DFT results

HSE06-D3(BJ)//r2SCAN+rVV10 run on a-SiO2 (4.1 OH/nm²), reaction [C5H12O2Si]H* + RuO4 → [C5H12O2Si]ORuO2(OH)* at a full inhibitor layer of trimethoxy(propyl)silane (bound by Si(nPr)(OMe)3 + H* → SiC5H13O2* + CH4O; 2.8 per nm²), A = 1.45 nm² per cell (remark: not checked against measurements; an unconfirmed saddle; one patch of a glass that a learned potential made; the slab has a lower form) finished: transition-state energy (relative to the separated reactants) = 0.41 eV, activation barrier (from the adsorbed state) = 0.79 eV
rev-vdW-DF2//r2SCAN+rVV10 run on bare W(110), reaction [C2H3O2]* + AlMe3 → Me* + [C2H3O2]AlMe2* (AlMe3 = trimethylaluminium) at a full inhibitor layer of acetic acid (bound by AcOH → C2H3O2* + ½ H2; 7.4 per nm²), less one molecule per cell,, 1.48 nm² cell (remark: not checked against measurements; from a constrained structure, not a true saddle) finished: transition-state energy (relative to the separated reactants) = 2.51 eV, activation barrier (from the adsorbed state) = 2.51 eV
optB88-vdW//r2SCAN+rVV10 run on Ru(0001) (clean surface), reaction [C2H3O2]* + Hf(NMe2)4 → NMe2* + [C2H3O2]Hf(NMe2)3* (Hf(NMe2)4 = tetrakis(dimethylamido)hafnium) at a full inhibitor layer of acetic acid (bound by AcOH → C2H3O2* + ½ H2; 7.6 per nm²), A = 1.57 nm² per cell (remark: not checked against measurements; from a constrained structure, not a true saddle; its electronic state is in doubt) finished: transition-state energy (relative to the separated reactants) = 4.49 eV, activation barrier (from the adsorbed state) = 5.27 eV
ωB97M-V//r2SCAN+rVV10 run on a-HfO2 (6.7 OH/nm²), reaction Hf(NMe2)4 → HfC8H24N4(H)* (in which the surface's O-H bond parts, with what it took from the surface in brackets; Hf(NMe2)4 = tetrakis(dimethylamido)hafnium) at a full inhibitor layer of 1,3-dimethylimidazol-2-ylidene (bound by IMe + H* → C5H9N2*; 0.8 per nm²), A = 1.19 nm² per cell (remark: not checked against measurements; one patch of a glass that a learned potential made) finished: transition-state energy (relative to the separated reactants) = -1.27 eV, shift of the transition-state energy by the inhibitor (inhibited less uninhibited surface, each at its best site) = 1.37 eV
r2SCAN+rVV10 run on amorphous Si3N4 film surface with NH2 and NH site densities of 4.3 and 4.3 nm⁻², respectively, reaction [CO2]H* + RuO4 → [CO2]ORuO2(OH)* at a full inhibitor layer of HCOOH (bound by HCOOH + NH2* → CHO2* + NH3; 4.3 per nm²), less one molecule per cell,, A = 1.16 nm² per cell (remark: not checked against measurements; its edge-sharing tetrahedra may be unusually reactive; one patch of a glass that a learned potential made; the slab has a lower form) finished: transition-state energy (relative to the separated reactants) = 0.12 eV, activation barrier (from the adsorbed state) = 0.78 eV, reaction energy (from the separated reactants to the adsorbed products) = -2.33 eV
rev-vdW-DF2//r2SCAN+rVV10 run on Cu(111) (clean surface), reaction Hf(NEtMe)4 → Hf(NEtMe)3* + NEtMe* (Hf(NEtMe)4 = tetrakis(ethylmethylamido)hafnium) at a full inhibitor layer of butylphosphonic acid (bound by BuPO3H2 → PC4H10O3* + ½ H2; 5.4 per nm²), A = 1.48 nm² per cell (remark: not checked against measurements; a surface atom is drawn up, over an unknown barrier; from a constrained structure, not a true saddle; its electronic state is in doubt) finished: transition-state energy (relative to the separated reactants) = 3.14 eV, activation barrier (from the adsorbed state) = 3.67 eV, shift of the transition-state energy by the inhibitor (inhibited less uninhibited surface, each at its best site) = 4.01 eV
optB88-vdW//r2SCAN+rVV10 run on a-Al2O3 (7.2 OH/nm²), reaction [C5H7O2]* + Mo(MeCp)(CO)2(NO) → [C5H7O2]Mo(MeCp)(CO)(NO)* + CO (Mo(MeCp)(CO)2(NO) = dicarbonyl(methylcyclopentadienyl)(nitrosyl)molybdenum) at a full inhibitor layer of acetylacetone (enol) (bound by Hacac + OH* → C5H7O2* + H2O; 3.6 per nm²), less one molecule per cell,, A = 1.11 nm² per cell (remark: not checked against measurements; an unconfirmed saddle; one patch of a glass that a learned potential made; the slab has a lower form) finished: transition-state energy (relative to the separated reactants) = 1.63 eV, activation barrier (from the adsorbed state) = 2.49 eV